Computed values

glassy TiSi2O6, one NH3 molecule, static geometry at the minimum-energy site of one simulation cell, centre 2.26 Å from the closest atom of the guest-free glass, closest contact H···O = 1.79 Å by r2SCAN+rVV10 (remark: a learned potential made the glass; bonds of the glass change) => harmonic wavenumber of the guest with the glass held still (7th highest mode) 740 cm-1, harmonic wavenumber of the guest with the glass held still (8th highest mode) 650 cm-1, harmonic wavenumber of the guest with the glass held still (9th highest mode) 420 cm-1, harmonic wavenumber of the guest with the glass held still (10th highest mode) 290 cm-1, harmonic wavenumber of the guest with the glass held still (11th highest mode) 240 cm-1, harmonic wavenumber of the guest with the glass held still (12th highest mode) 140 cm-1
glassy La2Si2O7, one N2 molecule, static geometry at the minimum-energy site of one simulation cell, centre 2.37 Å from the closest atom of the guest-free glass, closest contact N···O = 2.40 Å by r2SCAN+rVV10 (remark: a learned potential made the glass) => harmonic wavenumber of the guest with the glass held still (highest mode) 2490 cm-1, harmonic wavenumber of the guest with the glass held still (2nd highest mode) 300 cm-1, harmonic wavenumber of the guest with the glass held still (3rd highest mode) 270 cm-1, harmonic wavenumber of the guest with the glass held still (4th highest mode) 250 cm-1, harmonic wavenumber of the guest with the glass held still (5th highest mode) 220 cm-1, harmonic wavenumber of the guest with the glass held still (6th highest mode) 160 cm-1